DFT results

With r²SCAN, we obtain for V2Mn2Fe2GeSi in P-4m2 a total magnetic moment per atom of 0.00 Bohr magnetons per atom.
With r²SCAN, we obtain for hexagonal Hf₃Ti₂Al₃ in P6₃/mcm, #193 a total magnetic moment per atom of 0.00 Bohr magnetons per atom.
Calculations on tetragonal Ti₂CuAu in P4/mmm, #123 with r²SCAN yield a total magnetic moment per atom of 0.00 Bohr magnetons per atom.
With r²SCAN, we obtain for orthorhombic Mn₄Pd₅In in Pmmm, #47 a total magnetic moment per atom of 0.00 Bohr magnetons per atom.
Calculations on tetragonal Y₅Sn₃ in I4/mcm, #140 with r²SCAN yield a total magnetic moment per atom of 0.44 Bohr magnetons per atom.
Calculations on CaMn2P2 in P-3m1 with r²SCAN yield a total magnetic moment per atom of 0.00 Bohr magnetons per atom.
With r²SCAN, we obtain for orthorhombic V₃CrAl₂ in Cmmm, #65 a total magnetic moment per atom of 0.00 Bohr magnetons per atom.
Calculations on Cr3(P2O7)2 in P-1 with r²SCAN+U yield a total magnetic moment per atom of 0.00 Bohr magnetons per atom.
With r²SCAN+U+rVV10, we obtain for Cs3Cu2Cl7 in Ccce a total magnetic moment per atom of 0.00 Bohr magnetons per atom.
With r²SCAN, we obtain for La5Ni2Sb in I4/mcm a total magnetic moment per atom of 0.09 Bohr magnetons per atom.
Calculations on La2MgCoAl in P4/mmm with r²SCAN yield a total magnetic moment per atom of 0.12 Bohr magnetons per atom.
With r²SCAN, we obtain for monoclinic Ba₂AgIn₃ in Cm, #8 a total magnetic moment per atom of 0.06 Bohr magnetons per atom.